| formula | symmetry | case | method | remark | density of states N(E) averaged over approximately E_F ± 0.4 eV [states/eV per atom] |
|---|---|---|---|---|---|
| Li3BaNb4O12 | Im-3 | neutral O interstitial (O_{i}), periodic cell with 40 atoms | GGA-PBEsol | - | 0.001 |
| SrMo6Se8 | R-3 | Cl substituting for Se (Cl_{Se}) (3-fold site), 1 out of 16 | r²SCAN | - | 0.361 |
| cubic perovskite BaNbO3 | Pm-3m | Zn substituting for Nb, 1 in 8 | r²SCAN | doubtful | 0.283 |
| Y4PdGa12 | Im-3m | neutral N interstitial, 34-atom cell | HISS | - | 0.209 |